{"compound": "F_i in a-In-Ga-Zn-O (In:Ga:Zn = 2:3:1)", "system": "at a site where it rests at charge -1 as a fluoride ion, with F bonded to Zn at 2.10 Å, In at 2.18 Å, In at 2.55 Å, In at 2.63 Å, Fermi level at the conduction band minimum, against ½F2", "method": "HISS", "remark": "a learned potential made the glass; not checked against measurements; one site in one model", "defect formation energy, q = -1 [eV]": -3.68}
{"compound": "(2×1)-reconstructed Si(100) carrying one F on every dimer atom", "system": "etch step (*Ge)2SiF2 + F2(g) → (*Ge)SiF3 + *GeF (F2 breaking the Si-Ge back bond; once the site has reacted with 1 F2; Ge in place of two of the site's Si neighbours), 1.18 nm² surface cell", "method": "r2SCAN+rVV10", "ZPVE correction to the adsorption energy before reaction [eV]": 0.02, "change in zero-point energy from the separated reactants to the product [eV]": 0.07}